Calculated properties

When neutral v_Cu in CuIrGeS4 (space group Imma) (28 atoms per supercell) is calculated with LDA, the calculated widest DOS gap near the Fermi level EF is 0.740 eV and the calculated gap between the highest occupied and lowest unoccupied levels is 0.000 eV. We ran r2SCAN on WMoS3Te (space group Pm) and found that its calculated widest DOS gap near the Fermi level EF is 0.695 eV and its calculated gap between the highest occupied and lowest unoccupied levels is 0.695 eV. We ran HSE06 on neutral v_O in scandium oxide fluoride (space group Fddd) (48 atoms per supercell) and found that its calculated widest DOS gap near the Fermi level EF is 4.208 eV and its calculated gap between the highest occupied and lowest unoccupied levels is 2.380 eV. When S_O in La2Cd2PSbO2 (space group P4mm) (on 1 of 8 sublattice sites) is calculated with DSH, the calculated widest DOS gap near the Fermi level EF is 1.375 eV and the calculated gap between the highest occupied and lowest unoccupied levels is 1.375 eV. When neutral Se_Sn (next to 2 S and 2 Se) in a sheet of Sn3Se3S (28 atoms per supercell) is calculated with HSE06, the calculated widest DOS gap near the Fermi level EF is 0.552 eV and the calculated gap between the highest occupied and lowest unoccupied levels is 0.552 eV. When neutral v_Be in BeCu2I4 (space group I-42m) (35 atoms per supercell) is calculated with HSE06, the calculated widest DOS gap near the Fermi level EF is 3.222 eV and the largest atomic spin magnetic moment is 0.177 μB. We ran HSE06 on Ti_Sc (site 2 of 3) in Sc3InAl2N6 (space group Pm) (on 1 of 6 sublattice sites) and found that its calculated widest DOS gap near the Fermi level EF is 1.554 eV and its calculated gap between the highest occupied and lowest unoccupied levels is 0.000 eV. We ran HSE06 on MgO (space group Fm-3m) and found that its calculated widest DOS gap near the Fermi level EF is 6.594 eV and its calculated gap between the highest occupied and lowest unoccupied levels is 6.594 eV. Measurements on it find a band gap of 8.0 eV (probably optical gap). We ran HSE06 on AgGaSeTe (space group I212121) and found that its calculated widest DOS gap near the Fermi level EF is 1.288 eV and its calculated gap between the highest occupied and lowest unoccupied levels is 1.288 eV. When N_S in B1 lead monosulfide (on 1 of 16 sublattice sites) is calculated with HSE06, the calculated widest DOS gap near the Fermi level EF is 0.874 eV and the calculated gap between the highest occupied and lowest unoccupied levels is 0.000 eV. When undoped PbS (Fm-3m) is measured, the band gap is 0.4 eV (bulk). When neutral v_O (5-fold site) in Ba2CuWO6 (space group I4/mmm) (30 atoms per supercell) is calculated with PBE0 (remark: doubtful), the calculated widest DOS gap near the Fermi level EF is 0.353 eV and the calculated gap between the highest occupied and lowest unoccupied levels is 0.000 eV. When K2AcBiSe4 (space group P2/m) is calculated with ωB97X, the calculated widest DOS gap near the Fermi level EF is 6.473 eV and the calculated gap between the highest occupied and lowest unoccupied levels is 6.473 eV. We ran GW (G₀W₀@r²SCAN) on SnSb2Te4 (space group R-3m) (remark: doubtful: the step to a band edge, which was taken from another method's bands, may not hold here) and found that its calculated widest DOS gap near the Fermi level EF is 0.396 eV and its calculated gap between the highest occupied and lowest unoccupied levels is 0.396 eV. We ran M06-2X on neutral v_Te (site 1 of 4) in Cd4ZnSeTe4 (space group Cm) (30 atoms per supercell) and found that its calculated widest DOS gap near the Fermi level EF is 3.686 eV and its calculated gap between the highest occupied and lowest unoccupied levels is 3.686 eV. We ran HSE06 on Mo substituting for P in CuPN2 (space group I-42d) (25% Mo) and found that its calculated widest DOS gap near the Fermi level EF is 0.987 eV, its calculated gap between the highest occupied and lowest unoccupied levels is 0.987 eV and its total spin magnetic moment of the cell is 1 μB. When Rh_Si (site 3 of 3) in open-framework elemental silicon (Si24) (on 1 of 36 sublattice sites) is calculated with HSE06 (remark: doubtful: the run may have ended in a false, metastable or unconverged electronic or spin state), the calculated widest DOS gap near the Fermi level EF is 0.239 eV, the calculated gap between the highest occupied and lowest unoccupied levels is 0.000 eV, the total spin magnetic moment of the cell is 0.500 μB and the largest atomic spin magnetic moment is 0.066 μB. Experimentally, undoped Si (orthorhombic o-Si24 (CAS zeolite type), Cmcm) has a band gap of 1.3 eV (quasidirect, approximate).